Computed values

CCHCHCC* dissociation into CCHCHC* and C* on Ir(211) | rev-vdW-DF2 (remark: this method missed its lab check; the barrier may be too low, as DFT didn't follow the whole path) | activation energy (Ea) relative to the adsorbed reactant state: 1.28 eV
N_O-F complex near the a-Al2O3/a-InGaZnO4 interface, 0.2 Å from interface 1 on the amorphous InGaZnO4 side | hybrid DFT (HSE06) (remark: one site in one model; includes a wider rearrangement of the stack; its depth differs with its charge; not checked against measurements) | fluorine binding energy (positive when bound, relative to the free atom) for a charge-conserving reaction at q = +4: 5.22 eV | fluorine binding energy (positive when bound, relative to the free atom) for a charge-conserving reaction at q = +3: 4.16 eV | binding energy with respect to atomic F (positive = exothermic binding) at EF = EV of amorphous InGaZnO4: 5.22 eV | F binding energy with EF at midgap of a-InGaZnO4 (free-atom reference, positive = bound): 5.22 eV | energy released on binding a free F atom, with the Fermi level at the conduction-band minimum of amorphous InGaZnO4: 2.64 eV
a-InGaZnO4 (cooling rate 3 K/ps), Ga atom (bonded to 4 O at 1.79 to 1.88 Å), quenched sample no. 8, free of defects | DFT (r2SCAN) (remark: such values missed their lab check; a learned potential made the glass; the sign means little, as η is near 1) | C_Q (e²qQ/h) of ⁷¹Ga: 23.6 MHz | EFG tensor asymmetry: 0.99
monoclinic HfO2 (P21/c), C on O's site next to Si on Hf's site, charge -2, at a 4-fold site of O, C1 symmetry, local vibrational mode: the highest of 2, mainly a stretch of O-Si | DFT (r2SCAN) (remark: its lab check passed, but had no case like this) | harmonic frequency: 903 1/cm | harmonic wavenumber for ²⁸Si → ³⁰Si isotopic substitution at the Si atom of the defect: 899 1/cm | harmonic LVM frequency with one ¹⁶O located 1.67 Å from the defect Si replaced by ¹⁸O: 866 1/cm
the gas-phase dissociative ionization e⁻ + TeO2Cl2 → TeOCl2 + O⁺ + 2 e⁻ | CCSD(T)//ωB97X-D3(BJ) (remark: not checked against measurements) | thermochemical onset at 0 K: 15.63 eV
isolated neutral He–V atom pair, spin treatment: unrestricted, state: lowest found | scalar-relativistic PBE0 (remark: unlike r2SCAN's) | difference between the numbers of majority- and minority-spin electrons at 0.2 Å: 1 | difference between the numbers of majority- and minority-spin electrons at 0.6 Å: 1
methylated a-SiO2 (SiOCH model) with 2.8 Si-CH3 and 1.4 OH per nm², butanal adsorbed, 1.45 nm² of surface per supercell | transition-state theory on rev-vdW-DF2//r2SCAN+rVV10 (remark: not checked against measurements; one patch of a glass that a learned potential made; the slab may have a lower form) | Arrhenius activation energy of molecular desorption at 250 °C: 0.69 eV | log10 of the rate coefficient for molecular desorption in s⁻¹ at 150 °C: 9.2 | log10 of the rate coefficient for molecular desorption in s⁻¹ at 250 °C: 10.8 | log10 of the rate coefficient for molecular desorption in s⁻¹ at 350 °C: 11.8 | log10 of the rate coefficient for molecular desorption in s⁻¹ at 450 °C: 12.6
aqueous hydrolysis of the Si-N bond of Si(NH2)3-NHSiH3 (Si3N4 cluster model) assisted by F⁻, extra explicit waters: 3, etchant: 1 M, mechanism: associative | B3LYP-D4/C-PCM (remark: this method missed its lab check; ωB97M-V's Si-N barriers are far below those from measured etch rates) | free energy difference at 25 °C between the two points that fix the ωB97M-V barrier (upper minus lower): 92.7 kJ/mol
amorphous InGaZnO_x (In/Ga/Zn molar ratio 1/1/4), O atom (bonded to 2 In, 1 Ga and 1 Zn; 3.54 Å from the defect) at an O vacancy holding one H (charge -1; as H on metal; the missing O was bonded to 1 In and 3 Zn; nearest metals Ga at 1.5 Å, In at 1.8 Å, Zn at 2.5 Å, Zn at 2.6 Å and Zn at 3.3 Å) | DFT (r2SCAN) (remark: not checked against measurements; a learned potential made the glass; metals trap two of the electrons, and in HSE06 such forms are almost never as stable as charge +1; without the cell's charged background, about 0.2 eV higher per unit of positive charge; with the core hole its sign may differ) | ΔEB(O 1s, initial state) with respect to the pristine-film O average: -0.05 eV | initial-state ΔBE(O 1s) vs. the same atom without the defect: -0.18 eV
an N dangling bond (backed by two Ga and one Al) near the interface of Si3N4 on the polar faces of Al0.25Ga0.75N, 1.0 Å into the Al0.25Ga0.75N from interface 2, the N face, (000-1), of Al0.25Ga0.75N against Si3N4, total charge 0, reaction: N-H + H′2 → N-H′ + HH′ | r2SCAN+rVV10 (remark: one path at one site in one model; an end point may not be fully relaxed; more than one step, with one saddle converged; not checked against measurements) | energy at the top of the reaction barrier, taking the isolated uncharged passivated site plus H2 in vacuum as zero: 2.30 eV
Si(110), with one H on each top Si atom, band of the Si-H stretch of SiH bonded to three Si (4 modes per cell) at the reacting site after the step Si-H* + MoO2Cl2 → Si-MoO2Cl* + HCl, 1.3 nm² cell | DFT (PBEsol) (remark: not checked against measurements; a dipole slope is far from the other methods'; the product may have lower forms) | IIR per cell (E ⊥ surface): 5.0 km/mol
tetragonal stannous oxide, oxygen-site nitrogen, charge -1, atom: Sn with 1 N at 2.17 Å and 3 O at 2.27 to 2.28 Å, 2.2 Å from the defect | HSE06 ΔSCF on r2SCAN geometries (remark: such values missed their lab check, which had only other elements) | Sn 3d core-electron binding energy shift (ΔCEBE) relative to the pristine lattice: -0.53 eV
uncovered (111) face of copper, surface Cu atom (bonded to H and 9 Cu; level with the adsorbate-free surface's top heavy atom; one of 3 alike) beside the adsorbed product of the step EtSH → SEt* + H* (EtSH dissociates at a bond to H), surface concentration Γ = 1.14 nm⁻² | r2SCAN+rVV10 (remark: the product may have lower forms) | length of the Cu–H bond: 1.73 Å | min. Cu-Cu bond distance: 2.47 Å | longest Cu-Cu bond distance: 2.57 Å
gaseous GeCl(NH2)3, name: triaminochlorogermane | ωB97M-V without VV10//ωB97X-D3(BJ) (remark: not checked against measurements) | mean static electronic polarisability: 10.6 Å³
isolated neutral Mg–Fe atom pair, collision: head-on, energy: CM frame, electronic state: lowest found | scalar-relativistic CCSD(T) (remark: not checked against measurements) | closest-approach distance at 3000 eV: 0.2808 Å
wurtzite zinc(II) oxide (P6_3mc), vacancy–copper defect pair (V_Zn–Cu_Zn), charge -1, spin 1, about Cs symmetry, nucleus: Zn with 4 O at 1.95 to 2.03 Å, 3.22 Å from the atom with the most spin, mean of 2 alike | PBEsol on HSE06 geometries (remark: the isotropic part lacks core polarization) | isotropic part of the zinc-67 hyperfine coupling: -2.51 MHz | b(⁶⁷Zn) (hyperfine convention A∥ = a + 2b): -0.63 MHz
uncovered (110) face of tungsten, surface W atom (bonded to 10 W, and to 2 C of the adsorbate; 0.1 Å above the adsorbate-free surface's top heavy atom; one of 2 alike) beside intact adsorbed benzene, surface concentration Γ = 0.88 nm⁻² | RPBE ΔSCF on r2SCAN+rVV10 geometries (remark: its lab check passed, but had no case like this) | W 4f7/2 XPS peak position on a Fermi-referenced binding-energy scale calibrated with one measured line: 31.23 eV | W 4f7/2 binding energy shift relative to the substrate peak: -0.16 eV
CH3C(C)CH3 adsorbate on Rh(111) | rev-vdW-DF2 (remark: this method missed its lab check) | formation energy referenced to gas-phase CH4 and H2: 2.38 eV
Li adatom on freestanding h-BN monolayer with one missing hexagonal ring (six atoms) | r2SCAN+rVV10 (remark: this method missed its lab check) | binding energy at the global-minimum site with respect to the free atom, positive if bound: 3.68 eV | most favourable site energy per Li atom relative to bulk Li: -2.06 eV | lowest-energy-site energy with respect to an adatom on the pristine monolayer: -3.54 eV
the gas-phase dissociative electron attachment e⁻ + tBuOH → tBu + OH⁻, parent molecule: tert-butanol | PBE0-D3(BJ)//ωB97X-D3(BJ) (remark: not checked against measurements) | thermochemical onset at 0 K: 2.25 eV
trisilicon tetranitride (Si3N4) (P6_3/m), beta-Si3N4 lattice, stretched by the same strain along two orthogonal axes in (11-20), thickness free to change | RPBE (remark: past the first instability in r2SCAN) | average in-plane true stress at 18% biaxial strain: 44.9 GPa | average in-plane true stress at 20% biaxial strain: 46.0 GPa
4H-carborundum, silicon-site strontium, 4H, Si(k) site, q = -2, defect concentration 1×10²⁰ cm⁻³, free-carrier scattering neglected | PBEsol (partly with r2SCAN force constants) + T-matrix and Boltzmann transport (remark: the same calculation in r2SCAN missed its lab check on dopants that give free carriers; from a small supercell, whose images affect the defect strongly) | average phonon-defect relaxation rate 1/τ at 2 THz, mass mismatch only: 0.44 ns⁻¹ | average phonon-defect relaxation rate 1/τ at 3 THz, mass mismatch only: 3.0 ns⁻¹ | average phonon-defect relaxation rate 1/τ at 4 THz, mass mismatch only: 16 ns⁻¹ | average phonon-defect relaxation rate 1/τ at 6 THz, mass mismatch only: 270 ns⁻¹ | average phonon-defect relaxation rate 1/τ at 8 THz, mass mismatch only: 80 ns⁻¹ | average phonon-defect relaxation rate 1/τ at 12 THz, mass mismatch only: 57 ns⁻¹
interstitial hydrogen in amorphous gallium zinc oxide (Ga:Zn = 1:1), realization no. 6 of the 162-atom cell | HSE06 (relaxed in HSE06) (remark: a learned potential made the glass; the activation energy is too high, to judge by measurements) | percolation threshold energy for long-range hopping above the most stable site, charge state +1: 1.35 eV
m-zirconium oxide, silver at an interstitial site | DFT (r2SCAN) | Bader charge on Ag for defect charge state q = +3: 1.08 e | Bader charge on Ag for defect charge state q = +2: 0.83 e | Bader charge on Ag for defect charge state q = +1: 0.54 e | Bader charge on Ag for defect charge state q = -1: -0.17 e
adsorbed SiClN(CH3)2 on Si-terminated Mo5Si3(110) | RPBE//rev-vdW-DF2 (remark: the same calculation in rev-vdW-DF2 missed its lab check) | formation energy w.r.t. CH4(g), NH3(g), SiH4(g), HCl(g) and H2(g): 1.00 eV
reaction W(CO)5(PH3)⁺(g) → W(CO)4(PH3)(g) + CO⁺(g) | ωB97M-V//ωB97X-D3(BJ) (remark: not checked against measurements; far from the other functionals) | ΔE of dissociation at 0 K: 8.59 eV
OH-covered Cu2O(100) (5.6 bridging OH per nm²), a model for native Cu oxide, reaction O-H* + HfCl4 → O-HfCl3* + HCl at a full inhibitor layer of butylphosphonic acid (bound by BuPO3H2 + OH* → PC4H10O3* + H2O; 5.6 per nm²), less one molecule per cell,, 1.43 nm² slab cell, gas phase at 10 Pa | transition-state theory on r2SCAN+rVV10 (remark: not checked against measurements; from a constrained structure, not a true saddle; the reference layer relaxed to a lower form; the true top may be higher; with estimated vibrations) | Arrhenius activation energy at 250 °C, relative to the adsorbed state: 1.01 eV | log10(A / s⁻¹) for the reaction from the adsorbed state at 250 °C: 12.5 | log10 of the surface reaction rate constant relative to the adsorbed state, k in s⁻¹, T = 250 °C: 2.8 | decadic logarithm of the reaction probability per incident molecule at 250 °C: -10.0
protolytic elimination of HCl from InCl3 + HCOOH to form In(HCOO)Cl2 in the gas phase | transition-state theory with Eckart tunneling on ωB97M-V//ωB97X-D3(BJ) (remark: this method missed its lab check on rates; overstated, as the saddle lies below the reactants) | log10 of the high-pressure-limit rate constant (cm³ molecule⁻¹ s⁻¹) at 100 °C: -13.4 | log10 of the high-pressure-limit rate constant (cm³ molecule⁻¹ s⁻¹) at 200 °C: -13.5 | log10 of the high-pressure-limit rate constant (cm³ molecule⁻¹ s⁻¹) at 300 °C: -13.5 | log10 of the high-pressure-limit rate constant (cm³ molecule⁻¹ s⁻¹) at 400 °C: -13.5
hydroxyl-terminated beta-Ga2O3 (010) surface carrying 5.8 OH/nm² at terminal sites and 5.8 OH/nm² at bridging sites, Ga atom (in C2H6Ga; bonded to 2 C, and to 2 O of the surface) of the adsorbed product of the step O-H* + GaMe3 → O-GaMe2* + CH4, surface concentration Γ = 0.73 nm⁻² | r2SCAN ΔSCF on r2SCAN+rVV10 geometries (remark: its lab check passed, but had no case like this; its calibration, in a metal, may not carry over; the product may have lower forms) | Ga 2p3/2 XPS binding energy referred to the vacuum level of the surface before adsorption and calibrated to a single measured peak: 1122.22 eV
the aqueous equilibrium [SiO(OH)3]⁻ + HF ⇌ [SiF(OH)4]⁻ | PBE0-D3(BJ)/SMD//B3LYP-D4 with 12 explicit outer waters (remark: not checked against measurements, and ωB97M-V/SMD's mean absolute error on binding constants is 1.8 log units) | log Keq at 25 °C: -0.1
gaseous SnMe3(NEt2), name: (diethylamido)trimethyltin | ωB97M-V//ωB97X-D3(BJ) (remark: the ion is at best metastable) | excess-electron MO fraction outside the free atoms' occupied AO shells (optimized anion): 7 % | RMS orbital radius of the additional electron in the relaxed negative ion: 2.4 Å
α-germanium monoselenide, selenium-site bromine, chemical potentials referenced to the elemental phases | rev-vdW-DF2 with HSE06 band edges (remark: not checked against measurements) | defect formation energy with EF halfway between the VBM and CBM: 0.19 eV | energetically most favorable charge state, Fermi level halfway between VBM and CBM: 1 e